Computed values

A two-dimensional (2D) nanosheet of tolbachite (copper(II) chloride) (3 monolayers) was studied in rev-vdW-DF2, where its vacuum work function equals 6.7 eV.

Within r2SCAN+SOC, a (10-10)-oriented surface of BiFr2F6 (P-3m1) (11.4 Å thick film) is found to have a vacuum work function of 5.1 eV.

Within r2SCAN+D3(BJ), the (110) surface of Hf4TiN5 (I4/m) (10.0 Å film) is found to have a vacuum work function of 2.7 eV.

The (110) surface of Mg4TiPt5 (P4/mmm) (8.3 Å film) was studied in r2SCAN+SOC, where its vacuum work function equals 4.2 eV.